Computed values

## BaZnW2Te6 (P-1, No. 2)
r²SCAN results
formation energy: -0.55 eV/atom

## Ta3C2O2 (R-3m, No. 166)
r2SCAN+rVV10 results
formation energy: -1.54 eV/atom

## VO2 (P4/mnc)
r2SCAN+U results
formation energy: -2.44 eV/atom
lab value: VO2 (alpha, monoclinic, P21/c): formation enthalpy = -717.6 kJ/mol (298 K)

## cubic Laves phase LaNi2
r²SCAN results
formation energy: -0.25 eV/atom
lab value: LaNi2 (phase not stated): formation enthalpy = -59.9 kJ/mol, or -0.207 eV/atom